DFT results

r2SCAN+rVV10 predicts that orthorhombic Sc2TiN2 (space group Immm, No. 71) has a density of states N(E) averaged over approximately EF ± 0.2 eV of 0.577 states/eV per atom.
HSE06 predicts that tetragonal CoNiP (space group P4/nmm, No. 129) has a density of states N(E) averaged over approximately EF ± 0.2 eV of 0.175 states/eV per atom, a VRH shear modulus G of 88.98 GPa, an E_Hill of 235.6 GPa, an elastic stiffness c11 of 333.6 GPa, an elastic stiffness c12 of 153.8 GPa and an elastic stiffness c13 of 147.3 GPa.